Computed values

At the DFT-PBE level, an ultrathin sheet of niobium disulfide (NbS$_2$) shows a density of states N(E) averaged over approximately E$_F$ ± 0.2 eV of 0.850 states/eV per atom.

At the DFT-PBE level, Ti$_3$CN$_2$ [P$\bar{3}$m1] (+1.5% [0001]/[11$\bar{2}$0] shear strain) shows a density of states N(E) averaged over approximately E$_F$ ± 0.2 eV of 0.394 states/eV per atom, an E$_{strain}$ of 1.375 meV/atom and a shear stress of 2.991 GPa.